DFT results

K3Cr2UTe6 [C2/m]
functional: DFT-HSE06
computed band gap: 0.41 eV

Ho2Pt [Pnma]
functional: DFT-r2SCAN
remark: 4f levels left out
computed band gap: 0.00 eV